* bare Si(100), with buckled dimers (p(2×2)), one impact of a neutral 25 eV Kr atom, incident along the normal, aimed at a point 0.1 Å from the highest Si atom, on a line that passes 0.10 Å from Si at the top and 1.82 Å from Si 1.4 Å below the top, slab at 0 K, depths below the host's highest atom, negative above it: r²SCAN molecular dynamics (remark: one trajectory, not a mean) kinetic energy of the substrate at t = 69.8 fs 9.96 eV, kinetic energy of the substrate at t = 121.3 fs 6.39 eV, kinetic energy of the substrate at t = 205.3 fs 8.24 eV, kinetic energy of the substrate at t = 304.3 fs 6.56 eV, kinetic energy of the substrate at t = 358.3 fs 6.64 eV, kinetic energy of the substrate at t = 400.3 fs 5.44 eV
* α-quartz SiO₂(0001), 9.7 geminal silanols/nm², after OH → Cl exchange of 6.3 per nm², one impact of a neutral 25 eV Ar atom, incidence ⊥ surface, Cl 1.52 Å off the incident axis at height 0.7 Å, O 1.33 Å off it at depth 2.2 Å, slab T = 0 K, depth from the top host atom (+ below, − above): r²SCAN molecular dynamics (remark: one trajectory, not a mean) kinetic energy of the substrate at t = 478.9 fs 4.32 eV, kinetic energy of the substrate at t = 519.4 fs 3.57 eV, kinetic energy of the substrate at t = 559.9 fs 3.40 eV
* rearranged a-Si₃N₄ + F + NH system, one impact of a neutral 50 eV Ar atom, incident at 75° from the normal, on a line that passes 0.80 Å from H 0.7 Å above the top and 1.53 Å from N at the top, slab at 0 K, depths below the host's highest atom, negative above it: r²SCAN molecular dynamics (remark: one trajectory, not a mean; a learned potential made the glass) kinetic energy of the substrate at t = 0.8 fs 0.00 eV, kinetic energy of the substrate at t = 5 fs 0.00 eV, kinetic energy of the substrate at t = 9.2 fs 0.02 eV, kinetic energy of the substrate at t = 13.5 fs 0.70 eV, kinetic energy of the substrate at t = 18.2 fs 2.96 eV, kinetic energy of the substrate at t = 22.9 fs 2.49 eV